| Compound | Symmetry | Case | Method | Mean atomic volume [Å³/atom] |
|---|---|---|---|---|
| BaAs2O6 | C2/c | +1.5% uniaxial strain along [001] | r2SCAN | 14 |
| TaNbMo8 | P4/m | - | PBEsol | 16 |